A copper vacancy neighboring chlorine incorporated on the oxygen sublattice in cuprite Cu2O (charge 0, atom: Cu with 1 O at 1.85 Å and 1 Cl at 2.15 Å, 2.1 Å from the defect) was studied in r²SCAN, where its ground-state partial charge on copper from Bader analysis equals 0.50 e and its shift in the QTAIM atomic charge of Cu from its value in the defect-free crystal equals -0.05 e.